Simulation summary

We ran r²SCAN+SOC on a neutral zinc vacancy in Se3Y4Zn (I4/mmm, #139) (32-atom cell, from the pure elements) and found that its defect formation energy is 1.29 eV.
We ran DFT (r2SCAN) on BiMnO3 (Pnma, #62) and found that its lattice constant a is 5.631 Å, its lattice constant b is 7.778 Å, its lattice constant c is 5.422 Å, its density is 8.725 g/cm³, its mean distance to the nearest neighbour is 2.065 Å and its shortest distance between two atoms is 2.001 Å. Experiment gives BiMnO3 (perovskite) a density of 8.43 g/cm³ (from unit-cell volume).
We ran hybrid DFT (HSE06) on the (010) surface plane of ordered GeSe0.5Te0.5 (Cm, #8) (4.0 Å film) and found that its calculated smallest direct gap is 1.595 eV.
When Ga5Al2P4Sb3 (Cm) is calculated with hybrid DFT (HSE06), the calculated widest gap near the Fermi level is 0.234 eV and the calculated gap between filled and empty levels is 0.234 eV.
When the (110) surface plane of HfMgPt2Sb2 (I-42d, #122) (11.1 Å film) is calculated with SCAN+rVV10, the calculated band gap is 0.00 eV.
We ran B3LYP on F7InSc2 (Cmmm, #65) and found that its calculated band gap is 5.12 eV.
When a niobium atom occupying a tantalum lattice site (next to 4 Mo and 4 W) in ordered TaW0.75Mo0.25 (Pmmm, #47) (1 in 16) is calculated with DFT (r2SCAN), the lattice constant a is 3.225 Å, the lattice constant b is 4.575 Å, the lattice constant c is 9.089 Å, the mean distance from the doped site to its 8 nearest neighbours is 2.792 Å and the change in volume per atom is 0.016 %.
We ran DFT (r2SCAN) on the (110) surface plane of CoNb2Rh (P4/mmm, #123) (4.0 Å film) and found that its density of states within about 0.2 eV of the Fermi level is 1.413 states/eV per atom.
We ran BEEF-vdW on a zinc atom occupying a gold lattice site in AuGa2Pd2 (P4/mbm, #127) (1 in 6) (remark: doubtful) and found that its density of states within about 0.4 eV of the Fermi level is 0.271 states/eV per atom.
We ran SevenNet-0+D3(BJ) (machine-learned potential) on a gallium atom occupying a cobalt lattice site in AlCoMn2 (F-43m, #216) (1 in 8) and found that its substitution energy is -0.04 eV.
When GdCoPb2Si (Fmm2) is calculated with DFT (r2SCAN), the bulk modulus is 78 GPa.
When a sulfur atom occupying a phosphorus lattice site in AsGePZn (Cc, #9) (1 in 8) is calculated with hybrid DFT (HSE06) (remark: doubtful: it includes the strain energy of another functional's geometry), the substitution energy is 0.79 eV.
When the (100) surface of NaAlSi (P4/nmm) (12.3 Å film) is calculated with DFT (r2SCAN), the ionization potential is 3.45 eV.
When the (010) surface plane of Au3GeSb (P-1, #2) (6.2 Å film) is calculated with DFT-PBEsol, the mean distance to the nearest neighbour is 2.571 Å, the distance between the film's outermost nuclei is 4.275 Å and the shortest distance between two atoms is 2.484 Å.
When a carbon atom occupying a nitrogen lattice site (site 4 of 4) in N3Ti5V (Cmmm, #65) (1 in 12) is calculated with hybrid DFT (HSE06), the substitution energy is 1.79 eV.
We ran rev-vdW-DF2 on a 2D form of Bi2Sb4SeTe8 (Cm, #8) (2 layers) (remark: doubtful) and found that its electron affinity is 4.59 eV.
We ran SOGGA on the (100) surface of Mg2HgZn2Te5 (Imm2) (6.7 Å film) and found that its calculated band gap is 1.71 eV.
When a boron atom occupying a carbon lattice site (site 2 of 2) in CMoTi (R3m, #160) (1 in 8) is calculated with DFT-PBEsol, the density of states within about 0.4 eV of the Fermi level is 0.751 states/eV per atom.
We ran PET-OMAD-S (machine-learned potential) on N2ScZr (R-3m, #166) and found that its shear modulus (Hill average) is 162.3 GPa, its Young's modulus (Hill average) is 391.8 GPa, its elastic constant C11 is 435.1 GPa, its elastic constant C12 is 108.5 GPa, its elastic constant C13 is 128.7 GPa and its elastic constant C33 is 404.6 GPa.
When the (001) surface plane of AlBiTe3 (P21/m, #11) (21.4 Å film) is calculated with DFT-PBEsol, the surface energy is 0.35 J/m².
When ordered Hf0.5Ti0.5Si0.5Ge0.5O4 (Imm2, #44) is calculated with hybrid DFT (HSE06), the density is 6.328 g/cm³, the mean distance to the nearest neighbour is 1.846 Å, the lattice constant a is 6.269 Å, the lattice constant b is 6.448 Å, the lattice constant c is 5.909 Å and the mean distance from Ge to its 6 nearest neighbours is 1.907 Å.
When SeZn (R3m, #160) is calculated with hybrid DFT (HSE06), the calculated band gap is 2.36 eV. Measurements on SeZn (zincblende, F-43m) find a band gap of 2.71 eV (300 K).
When a hafnium atom occupying a titanium lattice site in Sn4TaTi (I4/mcm, #140) (1 in 4) is calculated with hybrid DFT (HSE06), the substitution energy is 0.08 eV.
We ran hybrid DFT (HSE06) on a neutral selenium vacancy (site 4 of 6) in ordered W0.25Mo0.75Se1.5Te0.5 (Pm, #6) (24-atom cell, from the pure elements) (remark: doubtful: it includes the strain energy of another functional's geometry) and found that its defect formation energy is 3.38 eV.